AlGeSe3 (space group P-31m); r2SCAN+rVV10 (remark: no self-trapped carrier was found); hole self-trapping energy 0.00 eV
LaPd6Sn4 (space group P-6m2, #187); r2SCAN meta-GGA; total magnetic moment per atom 0.00 μB/atom
Ag2CdS3SiTe (space group Cm, #8); HSE06 hybrid DFT; calculated VBM–CBM gap 1.51 eV
LaMg2Ni9 (space group R-3m, #166); r2SCAN meta-GGA; average volume per atom 13.4 Å3/atom
IrO4Rh (space group Cmmm, #65); r2SCAN meta-GGA; total magnetic moment per atom 0.00 μB/atom
Co3Fe2Ge (space group P-3m1, #164), neutral Co vacancy defect; r2SCAN meta-GGA; ΔM_tot per vacancy -2.77 μB
LiAgInF5 (space group C2/c); r2SCAN+rVV10; theoretical density 4.88 g/cm3; E_compound − E_competing phases 46 meV/atom; cohesive energy 3.96 eV atom⁻¹
O4SnZr (space group Cmmm, #65); HSE06 (on a learned potential's structures, which DFT didn't relax again where its forces were small, with any size correction from that potential's own relaxations, and in HSE06's lattice); lowest barrier to long-range interstitial Cu migration with the HSE06 hybrid functional 0.14 eV
Sb4Zr5 (space group P6_3/mcm, #193); r2SCAN meta-GGA; average volume per atom 22.2 Å3/atom
Ag2BInSe4 (space group I-4, #82); an optimally tuned hybrid (PBE-based); tuned short-range Hartree–Fock exchange fraction 29.8 %; WF spread Ω for the orbital used to tune the hybrid 2.55 Å²
Ca2In (101) surface (space group Pnma, #62); r2SCAN+rVV10; workfunction 3.22 eV
MgRuSb (space group F-43m, #216); r2SCAN+rVV10; average volume per atom 19.6 Å3/atom